First-principles data

- HfTiTa2Pt2S12 (P1): LDA electronic DOS in a window of about ±0.4 eV centered on the Fermi energy 0.381 states/eV per atom
- AgZn2AlSe4 (I-42m): TM electron band mass 0.13 m0
- CrPtNi3 (C2/m), (100) surface, 12.7 Å film: HISS (remark: doubtful: it includes the strain energy of another functional's geometry) surface energy γ 2.02 J/m²
- ScSb3Se4Te2, point defect Ge_Sb (site 3 of 3) in a sheet, substitution level 1/6: LAK (remark: doubtful) workfunction 5.87 eV
- Mo4Rh5Zn (P4/mmm), (110) face, 5.8 Å slab: HSE06 workfunction 4.53 eV
- SrLaO4 (Cm), (010) face, 10.1 Å slab: WC (remark: doubtful: it includes the strain energy of another functional's geometry) surface energy γ 0.73 J/m²
- Cu2CdGeSe4 (Pmn21), (010) face, 13.7 Å slab: PBEsol electron affinity (EA) 4.92 eV
- orthorhombic perovskite CaVO3, point defect Na_V, substitution level 1/8: HSE06 (remark: doubtful: the cell isn't fully relaxed) electronic DOS in a window of about ±0.4 eV centered on the Fermi energy 0.083 states/eV per atom
- orthorhombic gersdorffite (NiAsS), (100) face, 5.6 Å slab: r2SCAN+SOC workfunction 5.09 eV
- BaTaO3 (Pm-3m): LDA Poisson's ratio (Hill) 0.290, longitudinal sound velocity vl (polycrystalline) 6.130 km s⁻¹, polycrystalline shear wave velocity 3.334 km s⁻¹, Debye temperature derived from elastic moduli 468.9 K
- SrZn2F6 (P-31m), point defect V_Zn[0], supercell size: 27 atoms: r2SCAN+D4 M_tot per cell 2 μ_B, maximum local spin moment 0.195 μ_B
- Cs2TeCl4Br2 (I4/mmm), (100) face, 11.3 Å slab: rSCAN (remark: doubtful: it includes the strain energy of another functional's geometry) surface energy γ 0.09 J/m²
- TaWMo2 (P4/mmm), point defect V_W[0], 32-site supercell, all Δμ = 0 relative to the elemental phases: r2SCAN+SOC formation energy E_f 4.54 eV
- Sc4Ga2O, (100) thin film, with a thickness of about 8 Å, orientation given in the ordered crystal's own axes: PBEsol computed VBM–CBM gap 0.00 eV
- Sc5SiS4 (I4/m): HSE06 electronic DOS in a window of about ±0.2 eV centered on the Fermi energy 0.356 states/eV per atom
- Mg2V2O7 (C2/m), F substituting for O (4-fold site), 1 in 21: PBEsol+DMFT maximum long-time d-shell magnetic moment in the paramagnetic phase 0.960 μ_B, instantaneous d-shell moment (maximum over sites) 1.589 μ_B
- Ti2NAs (R3m), (11-20) face, 9.4 Å slab: PBEsol electronic DOS in a window of about ±0.2 eV centered on the Fermi energy 0.476 states/eV per atom
- V5GaGe2 (C2/c), neutral Ge-on-V antisite (6-fold site), 32-atom cell, from the pure elements: r2SCAN+SOC (remark: doubtful: it includes the strain energy of another functional's geometry) formation energy E_f 1.93 eV
- La3Pd4 (R-3), point defect O_i[0], supercell size: 28 atoms: r2SCAN electronic DOS in a window of about ±0.4 eV centered on the Fermi energy 0.512 states/eV per atom
- YB6 (Pm-3m), (110) face, 14.4 Å slab: SCAN+rVV10 (remark: doubtful: it includes the strain energy of another functional's geometry) surface energy γ 3.06 J/m²
- Pb3SSeTe (P21/m): HSE06 computed widest DOS gap near the Fermi level EF 1.302 eV, computed energy gap between occupied and unoccupied states 1.302 eV
- Hg3ZnTe4 (R3m), (11-20) face, 6.8 Å slab: HSE06 computed min. direct gap 1.607 eV
- Ta4NbMo2C7 (Cm), point defect Mn_Mo (site 1 of 2), substitution level 1/6: r2SCAN electronic DOS in a window of about ±0.4 eV centered on the Fermi energy 0.362 states/eV per atom, DOS spin polarization near EF 2.78 %, M_tot per cell 3.804 μ_B, maximum local spin moment 3.346 μ_B
- SrZrGe2O7 (C2), point defect N_O (site 3 of 4), substitution level 1/21: r2SCAN computed energy gap between occupied and unoccupied states 1.698 eV
- LaRuPd2Al4 (R-3m), point defect V_La[0], supercell size: 32 atoms: rMS-RPBEl electronic DOS in a window of about ±0.4 eV centered on the Fermi energy 0.384 states/eV per atom
- CuHg2GaTe2S2 (C2): SevenNet-0 (machine-learned potential) polycrystalline shear wave velocity 1.381 km s⁻¹, Debye temperature derived from elastic moduli 153.8 K
- TaCo6Al (P-6m2), neutral Co vacancy (site 2 of 2), 24-atom cell, from the pure elements: r2SCAN+rVV10 (remark: doubtful: it includes the strain energy of another functional's geometry) formation energy E_f 1.23 eV
- CaZn2Ga3 (P6/mmm), point defect In_Zn, substitution level 1/12: MACE-MPA-0 (machine-learned potential) ΔE_sub 0.57 eV
- Sc5IrIn4 (P4/mmm), (110) face, 6.7 Å slab: HSE06 (remark: doubtful: it includes the strain energy of another functional's geometry) surface energy γ 1.21 J/m²
- Fe6AlGa2B6 (C2/m): PBEsol V/N 9.0 A^3/atom
- Ga3AlN3P (R3m), As substituting for N, 1 in 12: HLE17 computed energy gap between occupied and unoccupied states 0.094 eV
- Ga3Al4As7 (Cm), point defect V_As[0] (site 6 of 7), 28-site supercell, all Δμ = 0 relative to the elemental phases: SCAN+rVV10 (remark: doubtful: it includes the strain energy of another functional's geometry) formation energy E_f 4.12 eV